Computed values

Task: estimate the PBEsol on HSE06 geometries result for Na on Al's site in wurtzite AlN [P63mc] (charge 0, spin 1, about Cs symmetry, nucleus: Al with 4 N at 1.87 to 1.89 Å, 1.89 Å from the atom with the most spin, mean of 2 alike) (remark: the isotropic part lacks core polarization).
Answer: isotropic component of the aluminum-27 hyperfine interaction -10.3 MHz and ²⁷Al dipolar hyperfine coupling b (A_∥ = a_iso + 2b) 0.35 MHz